formula	system	theory	remark	result
OH-terminated amorphous Al2O3 (7.2 OH nm⁻²)	reaction BCl3 → BCl2* + Cl*, 1.11 nm² surface unit cell, gas-phase pressure of 10 Pa	transition-state theory on r2SCAN+rVV10	this method missed its lab check on sticking probabilities; includes a surface proton's move; one patch of a glass that a learned potential made; other bonds change too; the product can fall back, so it assumes a further step that takes 1 s; the slab has a lower form	log10 of the site-normalized net reaction rate in s⁻¹ at 150 °C, with competing channels neglected -3.4; log10 of the site-normalized net reaction rate in s⁻¹ at 250 °C, with competing channels neglected -2.7; log10 of the site-normalized net reaction rate in s⁻¹ at 350 °C, with competing channels neglected -2.3; log10 of the site-normalized net reaction rate in s⁻¹ at 450 °C, with competing channels neglected -2.9
AlN(0001) surface terminated by NH2 on three quarters of the top Al and by NH3 on the remaining quarter	reaction MoO2Br2 → MoO2Br2* (in which the surface's N-H bond parts), 1.00 nm² surface unit cell, gas-phase pressure of 10 Pa	transition-state theory on r2SCAN+rVV10	this method missed its lab check on sticking probabilities; includes a surface proton's move; the polar slab has an unscreened field; the product can fall back, so it assumes a further step that takes 1 s; with estimated vibrations	log10 of the site-normalized net reaction rate in s⁻¹ at 150 °C, with competing channels neglected -5.4; log10 of the site-normalized net reaction rate in s⁻¹ at 250 °C, with competing channels neglected -7.1; log10 of the site-normalized net reaction rate in s⁻¹ at 350 °C, with competing channels neglected -8.3; log10 of the site-normalized net reaction rate in s⁻¹ at 450 °C, with competing channels neglected -9.2
bare Mo(110)	reaction Hf(NMe2)4 → Hf(NMe2)3* + NMe2* (Hf(NMe2)4 = tetrakis(dimethylamido)hafnium) at a full inhibitor layer of (dimethylamino)trimethylsilane (bound by SiMe3(NMe2) → SiC5H14N* + ½ H2; 2.0 per nm²), 1.54 nm² cell, gas at 10 Pa	transition-state theory on rev-vdW-DF2//r2SCAN+rVV10	not checked against measurements; the inhibitors move aside, over an unknown barrier; the product can fall back, so it assumes a further step that takes 1 s; with estimated vibrations	log10 of the site-normalized net reaction rate in s⁻¹ at 150 °C, with competing channels neglected -26.6; log10 of the site-normalized net reaction rate in s⁻¹ at 250 °C, with competing channels neglected -25.2; log10 of the site-normalized net reaction rate in s⁻¹ at 350 °C, with competing channels neglected -24.2
OH-terminated amorphous SiO2 (4.1 OH nm⁻²)	reaction [C2F3O2]* + MoCl5 → Cl* + [C2F3O2]MoCl4 at a full inhibitor layer of CF3COOH (bound by CF3COOH + OH* → C2O2F3* + H2O; 3.4 per nm²), less one molecule per cell,, 1.45 nm² surface unit cell, gas-phase pressure of 10 Pa	transition-state theory on optB88-vdW//r2SCAN+rVV10	not checked against measurements; one patch of a glass that a learned potential made; the slab has a lower form; with estimated vibrations	log10 of the site-normalized net reaction rate in s⁻¹ at 250 °C, with competing channels neglected -10.6; log10 of the site-normalized net reaction rate in s⁻¹ at 400 °C, with competing channels neglected -8.4; log10 of the site-normalized net reaction rate in s⁻¹ at 550 °C, with competing channels neglected -7.0
OH-terminated amorphous HfO2 (6.7 OH nm⁻²)	reaction HfCl4 → HfCl3* + Cl* at a full inhibitor layer of acetic acid (bound by AcOH + OH* → C2H3O2* + H2O; 6.7 per nm²), 1.19 nm² surface unit cell, gas-phase pressure of 10 Pa	transition-state theory on ωB97M-V//r2SCAN+rVV10	not checked against measurements; from a constrained structure, not a true saddle; one patch of a glass that a learned potential made; other bonds change too; the final products' energy is unknown; with estimated vibrations	log10 of the site-normalized net reaction rate in s⁻¹ at 150 °C, with competing channels neglected -34.4; log10 of the site-normalized net reaction rate in s⁻¹ at 250 °C, with competing channels neglected -25.5; log10 of the site-normalized net reaction rate in s⁻¹ at 350 °C, with competing channels neglected -21.1
Ru (0001), bare	reaction HfCp(NMe2)3 → Hf(C5H5)(NMe2)2* + NMe2* (HfCp(NMe2)3 = (cyclopentadienyl)tris(dimethylamido)hafnium) at a full inhibitor layer of butanethiol (bound by BuSH → C4H9S* + ½ H2; 5.7 per nm²), 1.57 nm² surface unit cell, gas-phase pressure of 10 Pa	transition-state theory on optB88-vdW//r2SCAN+rVV10	not checked against measurements; a surface atom is drawn up, over an unknown barrier; from a constrained structure, not a true saddle; the final products' energy is unknown; the inhibitors move aside, over an unknown barrier; with estimated vibrations	log10 of the site-normalized net reaction rate in s⁻¹ at 150 °C, with competing channels neglected -94.1; log10 of the site-normalized net reaction rate in s⁻¹ at 250 °C, with competing channels neglected -77.5; log10 of the site-normalized net reaction rate in s⁻¹ at 350 °C, with competing channels neglected -66.1
a-Si3N4 with 4.3 NH2/nm² and 4.3 NH/nm²	reaction N-H* + RuCpEt(CO)2 → N-RuEt(CO)2* + CpH (RuCpEt(CO)2 = dicarbonyl(cyclopentadienyl)(ethyl)ruthenium) at a full inhibitor layer of acetic acid (bound by AcOH + NH2* → C2H3O2* + NH3; 4.3 per nm²), 1.16 nm² surface unit cell, gas-phase pressure of 10 Pa	transition-state theory on optB88-vdW//r2SCAN+rVV10	not checked against measurements; its edge-sharing tetrahedra may be unusually reactive; one patch of a glass that a learned potential made; the slab has a lower form; with estimated vibrations	log10 of the site-normalized net reaction rate in s⁻¹ at 150 °C, with competing channels neglected -22.5; log10 of the site-normalized net reaction rate in s⁻¹ at 250 °C, with competing channels neglected -18.5; log10 of the site-normalized net reaction rate in s⁻¹ at 350 °C, with competing channels neglected -15.8
W (110), bare	reaction Hf(NMe2)4 → Hf(NMe2)3* + NMe2* (Hf(NMe2)4 = tetrakis(dimethylamido)hafnium) at a full inhibitor layer of pyridine (bound by pyridine → C5H4N* + ½ H2; 4.7 per nm²), less one molecule per cell,, 1.48 nm² surface unit cell, gas-phase pressure of 10 Pa	transition-state theory on r2SCAN+rVV10	not checked against measurements; the inhibitors move aside, over an unknown barrier; the product can fall back, so it assumes a further step that takes 1 s; with estimated vibrations	log10 of the site-normalized net reaction rate in s⁻¹ at 150 °C, with competing channels neglected -24.7; log10 of the site-normalized net reaction rate in s⁻¹ at 250 °C, with competing channels neglected -21.4; log10 of the site-normalized net reaction rate in s⁻¹ at 350 °C, with competing channels neglected -20.3
Co (0001), bare	reaction CoCp2 → C10H9Co* + H* (by C-H scission; CoCp2 = bis(cyclopentadienyl)cobalt) at a full inhibitor layer of acetylacetone (enol) (bound by Hacac → C5H7O2* + ½ H2; 2.7 per nm²), less one molecule per cell,, 1.47 nm² surface unit cell, gas-phase pressure of 10 Pa	transition-state theory on rev-vdW-DF2//r2SCAN+rVV10	not checked against measurements; assumes that the H is carried off; its electronic state is in doubt; with estimated vibrations	log10 of the site-normalized net reaction rate in s⁻¹ at 150 °C, with competing channels neglected 4.3; log10 of the site-normalized net reaction rate in s⁻¹ at 250 °C, with competing channels neglected 4.2; log10 of the site-normalized net reaction rate in s⁻¹ at 350 °C, with competing channels neglected 4.0
clean TiN(100)	reaction Ru(tmm)(CO)3 → Ru(tmm)(CO)2* + CO* (Ru(tmm)(CO)3 = tricarbonyl(trimethylenemethane)ruthenium) at a full inhibitor layer of 1,2,4-triazole (bound by triazole → C2H2N3* + ½ H2; 5.6 per nm²), less one molecule per cell,, 1.78 nm² surface unit cell, gas-phase pressure of 10 Pa	transition-state theory on r2SCAN+rVV10	not checked against measurements; a higher saddle may lie on the way; an unconfirmed saddle; its electronic state is in doubt; with estimated vibrations	log10 of the site-normalized net reaction rate in s⁻¹ at 150 °C, with competing channels neglected -14.4; log10 of the site-normalized net reaction rate in s⁻¹ at 250 °C, with competing channels neglected -12.1; log10 of the site-normalized net reaction rate in s⁻¹ at 350 °C, with competing channels neglected -10.7
amorphous Ta2O5 with 4.7 OH per nm²	reaction OH* + EtOH → OEt* + H2O (EtOH = ethanol), 1.27 nm² cell, gas at 10 Pa	transition-state theory on optB88-vdW//r2SCAN+rVV10	r2SCAN+rVV10 missed its lab check on sticking probabilities; one patch of a glass that a learned potential made; the slab has a lower form	log10 of the site-normalized net reaction rate in s⁻¹ at 150 °C, with competing channels neglected 4.5; log10 of the site-normalized net reaction rate in s⁻¹ at 250 °C, with competing channels neglected 4.3; log10 of the site-normalized net reaction rate in s⁻¹ at 350 °C, with competing channels neglected 3.9; log10 of the site-normalized net reaction rate in s⁻¹ at 450 °C, with competing channels neglected 3.4
bare Cu(111)	reaction [C3H7Cl2Si]* + HfCp(NMe2)3 → NMe2* + [C3H7Cl2Si]Hf(C5H5)(NMe2)2* (HfCp(NMe2)3 = (cyclopentadienyl)tris(dimethylamido)hafnium) at a full inhibitor layer of trichloro(propyl)silane (bound by Si(nPr)Cl3 → SiC3H7Cl2* + Cl*; 2.0 per nm²), 1.48 nm² cell, gas at 10 Pa	transition-state theory on optB88-vdW//r2SCAN+rVV10	not checked against measurements; a product has no bond to the surface, and might desorb; an unconfirmed saddle; other bonds change too; the product can fall back, so it assumes a further step that takes 1 s; with estimated vibrations	log10 of the site-normalized net reaction rate in s⁻¹ at 150 °C, with competing channels neglected -8.0; log10 of the site-normalized net reaction rate in s⁻¹ at 250 °C, with competing channels neglected -8.0; log10 of the site-normalized net reaction rate in s⁻¹ at 350 °C, with competing channels neglected -9.2
amorphous InGaZnO4 with 6.9 OH per nm²	reaction MoO2Cl2 → MoO2Cl* + Cl*, 1.16 nm² cell, gas at 10 Pa	transition-state theory on r2SCAN+rVV10	this method missed its lab check on sticking probabilities; no saddle was found; one patch of a glass that a learned potential made; the adsorbed molecule has a nearly broken bond; the product can fall back, so it assumes a further step that takes 1 s; the slab has a lower form	log10 of the site-normalized net reaction rate in s⁻¹ at 150 °C, with competing channels neglected 4.3; log10 of the site-normalized net reaction rate in s⁻¹ at 250 °C, with competing channels neglected 4.2; log10 of the site-normalized net reaction rate in s⁻¹ at 350 °C, with competing channels neglected 3.6; log10 of the site-normalized net reaction rate in s⁻¹ at 450 °C, with competing channels neglected 1.4
amorphous WO3 with 4.1 OH/nm² (model of the native oxide on W)	reaction [C2H3O2]* + Ru(tmm)(CO)3 → [C2H3O2]Ru(tmm)(CO)2* + CO (Ru(tmm)(CO)3 = tricarbonyl(trimethylenemethane)ruthenium) at a full inhibitor layer of acetic acid (bound by AcOH + OH* → C2H3O2* + H2O; 3.4 per nm²), less one molecule per cell,, 1.46 nm² surface unit cell, gas-phase pressure of 10 Pa	transition-state theory on r2SCAN+rVV10	not checked against measurements; an unconfirmed saddle; one patch of a glass that a learned potential made; with estimated vibrations	log10 of the site-normalized net reaction rate in s⁻¹ at 150 °C, with competing channels neglected -16.0; log10 of the site-normalized net reaction rate in s⁻¹ at 250 °C, with competing channels neglected -13.1; log10 of the site-normalized net reaction rate in s⁻¹ at 350 °C, with competing channels neglected -11.1
Si(100)-(2×1) with two Cl per dimer, one on each dimer atom	reaction Cl* + SiHCl3 → H* + SiCl4, 1.18 nm² surface unit cell, gas-phase pressure of 10 Pa	transition-state theory on r2SCAN+rVV10	this method missed its lab check on sticking probabilities	log10 of the site-normalized net reaction rate in s⁻¹ at 150 °C, with competing channels neglected -20.9; log10 of the site-normalized net reaction rate in s⁻¹ at 250 °C, with competing channels neglected -17.0; log10 of the site-normalized net reaction rate in s⁻¹ at 350 °C, with competing channels neglected -14.3; log10 of the site-normalized net reaction rate in s⁻¹ at 450 °C, with competing channels neglected -12.3
Cu2O(100) slab with 5.6 bridge-bonded OH per nm² (native Cu oxide model)	reaction [C2H3O2]* + HfCl4 → Cl* + [C2H3O2]HfCl3* at a full inhibitor layer of acetic acid (bound by AcOH + OH* → C2H3O2* + H2O; 5.6 per nm²), less one molecule per cell,, 1.43 nm² surface unit cell, gas-phase pressure of 10 Pa	transition-state theory on rev-vdW-DF2//r2SCAN+rVV10	not checked against measurements; the product can fall back, so it assumes a further step that takes 1 s; with estimated vibrations	log10 of the site-normalized net reaction rate in s⁻¹ at 150 °C, with competing channels neglected -5.3; log10 of the site-normalized net reaction rate in s⁻¹ at 250 °C, with competing channels neglected -4.6; log10 of the site-normalized net reaction rate in s⁻¹ at 350 °C, with competing channels neglected -5.8
hydroxylated monoclinic ZrO2(-111), with 4.5 bridging OH per nm²	reaction O-H* + MoO2Cl2 → O-MoO2Cl* + HCl at a full inhibitor layer of ethanol (bound by EtOH + OH* → C2H5O* + H2O; 4.5 per nm²), less one molecule per cell,, 1.33 nm² cell, gas at 10 Pa	transition-state theory on optB88-vdW//r2SCAN+rVV10	not checked against measurements; a higher saddle may lie on the way; an unconfirmed saddle; the separated products may be too high; with estimated vibrations	log10 of the site-normalized net reaction rate in s⁻¹ at 250 °C, with competing channels neglected 4.2; log10 of the site-normalized net reaction rate in s⁻¹ at 400 °C, with competing channels neglected 4.2; log10 of the site-normalized net reaction rate in s⁻¹ at 550 °C, with competing channels neglected 4.1
clean C54-TiSi2(001)	reaction Ru(cymene)(chd) → Ru(cymene)* + chd* (with further changes of bonds; Ru(cymene)(chd) = (1,3-cyclohexadiene)(p-cymene)ruthenium), 1.57 nm² surface unit cell, gas-phase pressure of 10 Pa	transition-state theory on rev-vdW-DF2//r2SCAN+rVV10	this method missed its lab check on sticking probabilities; a higher saddle may lie on the way; crowded by its periodic images; its electronic state is in doubt; other bonds change too; the adsorbed molecule has a nearly broken bond; the slab has a lower form; with estimated vibrations	log10 of the site-normalized net reaction rate in s⁻¹ at 150 °C, with competing channels neglected 4.1; log10 of the site-normalized net reaction rate in s⁻¹ at 250 °C, with competing channels neglected 4.1; log10 of the site-normalized net reaction rate in s⁻¹ at 350 °C, with competing channels neglected 4.1; log10 of the site-normalized net reaction rate in s⁻¹ at 450 °C, with competing channels neglected 4.0